Simulation summary

[HSE06 at r2SCAN's lattice] α-quartz SiO2 (space group P3221), P_Si-Sn_Si pair, q = +1, point group C1: average distance between the defect P atom and 4 neighboring O atoms = 1.530 angstrom